Calculated properties

According to PBEsol, MgGeSb₂ (Pna2₁) (biaxially strained by -0.5% in the (001) plane) has a mean atomic volume of 31.0 Å³ per atom.